When C3 Cu1 S6 Ta6 in C2/m is calculated with PBEsol, the average Cu-site bond length (6 nearest neighbors) is 2.424 Å.